First-principles data

Task: estimate the r²SCAN result for SrZnC2O6 [R-3] (biaxially strained by +1.5% in the (10-10) plane, cell otherwise fixed).
Answer: wavenumber of the lowest-lying optical phonon at the Brillouin zone centre (negative if imaginary) 88.46 cm⁻¹, ⟨ε_∞⟩ 2.817 and direction-averaged n(0) 1.678

Task: estimate the GGA-PBEsol result for KLi2F3 [Immm] (biaxial ε_∥ = +1.6%, (010) plane).
Answer: volume per atom 12 Å3/atom